Simulation summary

Crystal & Space group & Case & Functional & Surface energy γ [J/m2] \\
\hline
MgZn3S3Se & P3m1 & (11-20) surface, 5.8 Å film & DFT-HSE06 & 0.48 \\
(100)-oriented Al1 Ca1 Ge1 Pt2 surface & P4/nmm, tetragonal & film 6.1 angstroms in thickness & DFT-PBEsol & 1.22 \\
(100)-oriented Au2 Pb1 Y2 surface & P42/mnm, tetragonal & film 7.9 angstroms in thickness & DFT-PBEsol & 1.25 \\
(100)-oriented Cu1 Pd1 Sc1 surface & Cmcm, orthorhombic & film 6.4 angstroms in thickness & MACE-MPA-0 (machine-learned potential) & 1.30 \\